DFT results

According to DFT (LDA), the (001) surface of GeSi2 in C2/m (4.5 Å film, hydrogen-capped) has a conduction band minimum below the vacuum level of 3.15 eV.
According to DFT-PBEsol, ordered AlP<sub>0.5</sub>As<sub>0.5</sub> in R3m, No. 160 has a heat of formation of -0.50 eV per atom.
According to r²SCAN+D3(BJ), Sb2SSeTe in R3m has an average volume per atom of 27.7 Å³/atom.
At the DFT-PBE level, Fe3Al in Fm-3m shows an average volume per atom of 11.9 Å³/atom.
At the DFT-PBE level, a neutral O interstitial in rock-salt VC in Fm-3m (32-atom cell) shows a density of states N(E) averaged over approximately E<sub>F</sub> ± 0.4 eV of 0.464 states/eV per atom.
According to DFT-r2SCAN, SnGeCSi<sub>2</sub> in Cm, No. 8 (remark: doubtful: the cell and its end members may not have kept one structure) has an excess enthalpy over a mechanical mixture of Cm SnGe<sub>2</sub>Si<sub>2</sub> and Cm SnC<sub>2</sub>Si<sub>2</sub> of 73.27 meV per atom.
At the DFT-PBEsol level, CdHgS2 in R3m shows an average volume per atom of 25.1 Å³/atom.
According to rVV10, an Al-for-Si substitution (Al<sub>Si</sub>) (site 4 of 4) in ordered Si<sub>0.5</sub>Sn<sub>0.5</sub> in P1, No. 1 (1 of 16 replaced) has a density of states N(E) averaged over approximately E<sub>F</sub> ± 0.4 eV of 0.129 states/eV per atom.